DFT results

At the HSE06@PBE level, ordered InSe0.75S0.25 (P3m1) shows a computed energy gap of 1.08 eV.